Computed values

According to r2SCAN on r2SCAN+rVV10 geometries, a surface Si atom (bonded to 3 Si, and to Cl of the adsorbate; 0.4 Å below the adsorbate-free surface's top heavy atom; one of 2 alike) beside intact adsorbed ZrCl4 on adsorbate-free Si(100) with buckled Si-Si dimers in a p(2×2) arrangement (adsorbed at a surface density of 0.85 × 10¹⁴ per cm²) (remark: partly dissociated, with a bond stretched by over 18%; at best metastable, as a reacted form is lower) has a ground-state QTAIM charge of Si of 0.28 e, a final-state partial charge on Si from Bader analysis, including the charge of the core hole of -0.69 e and a max–min spread in initial-state Si 2p3/2 chemical shifts among like atoms of 0.11 eV.
According to r2SCAN on r2SCAN+rVV10 geometries, a surface Si atom (bonded to 4 O, and to N of the adsorbate; 1.4 Å below the adsorbate-free surface's top heavy atom) beside intact adsorbed HfCp(NMe2)3 on dried amorphous SiO2, with strained, exposed Si and 1.4 free OH per nm² (coverage 0.69 per nm²) (remark: one small patch, and a learned potential made the glass; the surface is metastable, as it has a lower form; partly dissociated, with a bond stretched by over 18%) has a ground-state QTAIM charge of Si of 3.19 e and a final-state partial charge on Si from Bader analysis, including the charge of the core hole of 3.21 e.